DFT results

## ordered GaSe<sub>0.5</sub>S<sub>0.5</sub> (P-6m2, no. 187), (0001) plane strained biaxially by -1.5%, remaining dimensions unchanged
PBE+D3(BJ) results
strain energy E<sub>s</sub>: 4.782 meV per atom
⟨σ<sub>∥</sub>⟩ (tension positive): -2.077 GPa

## 8H-SiC (P63mc), +3% biaxial strain in the (0001) plane
GFN1-xTB (tight binding) results
strain energy E<sub>s</sub>: 29.44 meV per atom
⟨σ<sub>∥</sub>⟩ (tension positive): 13.25 GPa

## ordered Sn<sub>0.5</sub>Si<sub>0.5</sub>O<sub>2</sub> (Cmmm, no. 65), +1.5% biaxial strain parallel to (010)
PW91 results
strain energy E<sub>s</sub>: 9.221 meV per atom
⟨σ<sub>∥</sub>⟩ (tension positive): 9.093 GPa

## alumotantite (aluminum tantalate), +1% biaxial strain parallel to (010)
PET-MAD-S 1.6 (machine-learned potential) results
strain energy E<sub>s</sub>: 2.766 meV per atom
⟨σ<sub>∥</sub>⟩ (tension positive): 4.421 GPa

## Mg<sub>2</sub>ZnO<sub>3</sub> (P-3m1, no. 164), uniaxial strain ∥ [0001]: +1%
PET-OMAD-S (machine-learned potential) results
strain energy E<sub>s</sub>: 0.886 meV per atom
uniaxial stress (tension positive): 3.027 GPa

## paraelectric SnPS<sub>3</sub>, (001) plane strained biaxially by +1.5%, remaining dimensions unchanged
PBE results
strain energy E<sub>s</sub>: 1.216 meV per atom
⟨σ<sub>∥</sub>⟩ (tension positive): 0.591 GPa

## ordered Ge<sub>0.25</sub>Si<sub>0.75</sub>O<sub>2</sub> (P-4, no. 81), +0.8% biaxial strain parallel to (001)
rigid-ion Morse (force field) results
remark: doubtful
strain energy E<sub>s</sub>: 0.891 meV per atom
⟨σ<sub>∥</sub>⟩ (tension positive): 0.956 GPa

## HgZn<sub>3</sub>Se<sub>2</sub>Te<sub>2</sub> (Pmm2, no. 25), (001) plane strained biaxially by +1%, remaining dimensions unchanged
Stillinger-Weber (force field) results
strain energy E<sub>s</sub>: 2.227 meV per atom
⟨σ<sub>∥</sub>⟩ (tension positive): 1.298 GPa

## MgZn3O4 (Amm2), +2.25% uniaxial strain along [001], other dimensions held
PBE results
strain energy E<sub>s</sub>: 3.039 meV per atom
uniaxial stress (tension positive): 3.579 GPa

## NbMoRuCo (Pmmm, no. 47), +1.2% biaxial strain parallel to (001)
MACE-MPA-0 (machine-learned potential) results
strain energy E<sub>s</sub>: 3.065 meV per atom
⟨σ<sub>∥</sub>⟩ (tension positive): 2.687 GPa

## GeBi<sub>2</sub>Sb<sub>2</sub>Te<sub>7</sub> (P3m1, no. 156), +3% biaxial strain parallel to (0001)
LDA results
strain energy E<sub>s</sub>: 12.13 meV per atom
⟨σ<sub>∥</sub>⟩ (tension positive): 2.127 GPa

## gallium niobate (GaNbO<sub>4</sub>) (C2/m, no. 12), +0.75% biaxial strain parallel to (010)
PBEsol results
strain energy E<sub>s</sub>: 1.148 meV per atom
⟨σ<sub>∥</sub>⟩ (tension positive): 2.232 GPa

## Au<sub>4</sub>AgIn<sub>2</sub>Sn (Pmm2, no. 25), uniaxial ε_[100] = -2.25%, ε<sub>⊥</sub> = 0
PET-OMAD-S (machine-learned potential) results
strain energy E<sub>s</sub>: 2.654 meV per atom
uniaxial stress (tension positive): -1.983 GPa

## ordered Sn<sub>0.125</sub>Ge<sub>0.875</sub> (Pmm2, no. 25), +1.6% biaxial strain parallel to (001)
GFN1-xTB (tight binding) results
strain energy E<sub>s</sub>: 4.397 meV per atom
⟨σ<sub>∥</sub>⟩ (tension positive): 1.778 GPa

## Mg2GeSiN4 (Pc), -1.6% uniaxial strain along [100]
PET-MAD-S 1.6+D3(BJ) (machine-learned potential) results
strain energy E<sub>s</sub>: 2.354 meV per atom
uniaxial stress (tension positive): -4.161 GPa

## TiZrGe (Cmcm, no. 63), (001) plane strained biaxially by +2.4%, remaining dimensions unchanged
PET-MAD-S 1.6 (machine-learned potential) results
strain energy E<sub>s</sub>: 16.69 meV per atom
⟨σ<sub>∥</sub>⟩ (tension positive): 5.805 GPa